DFT results

r2SCAN meta-GGA gives Cr₂AgSe₄ in Fd3̄m (at 300 K) a frequency below which heat is carried (50%) of 33 cm-1 and a frequency below which heat is carried (90%) of 103 cm-1. r2SCAN meta-GGA predicts that MgZn2S3 in Cmc21 (at 600 K) has a frequency below which heat is carried (50%) of 45 cm-1 and a frequency below which heat is carried (90%) of 105 cm-1. r2SCAN+rVV10 gives skippenite (Bi₂TeSe₂) in R3̄m (at 600 K) a frequency below which heat is carried (50%) of 27 cm-1 and a frequency below which heat is carried (90%) of 85 cm-1. r2SCAN+U predicts that MoSnScO₆ in P4₂nm (at 600 K) has a frequency below which heat is carried (50%) of 81 cm-1 and a frequency below which heat is carried (90%) of 220 cm-1. r2SCAN+rVV10 gives Ba2ZnSi2S7 in C2/c (at 600 K) a frequency below which heat is carried (50%) of 33 cm-1 and a frequency below which heat is carried (90%) of 94 cm-1. r2SCAN+U predicts that Co₂O₅P in C2/c (at 300 K) has a frequency below which heat is carried (50%) of 85 cm-1 and a frequency below which heat is carried (90%) of 224 cm-1. r2SCAN+U predicts that CoZnMg₁₄O₁₆ in P4/mmm (at 600 K) has a frequency below which heat is carried (50%) of 75 cm-1 and a frequency below which heat is carried (90%) of 365 cm-1. r2SCAN+U predicts that Sc₂MnCoO₆ in P2₁/c (at 300 K) has a frequency below which heat is carried (50%) of 80 cm-1 and a frequency below which heat is carried (90%) of 294 cm-1. r2SCAN meta-GGA predicts that Sn₂MgO₃ in Pnma (at 600 K) has a frequency below which heat is carried (50%) of 51 cm-1 and a frequency below which heat is carried (90%) of 135 cm-1. r2SCAN+U predicts that NiGaB₂O₆ in P1̄ (at 300 K) has a frequency below which heat is carried (50%) of 112 cm-1 and a frequency below which heat is carried (90%) of 279 cm-1. r2SCAN meta-GGA gives α-zinc pyrovanadate (at 300 K) a frequency below which heat is carried (50%) of 45 cm-1 and a frequency below which heat is carried (90%) of 255 cm-1. r2SCAN meta-GGA predicts that VBiSrO₅ in P1̄ (at 600 K) has a frequency below which heat is carried (50%) of 40 cm-1 and a frequency below which heat is carried (90%) of 414 cm-1.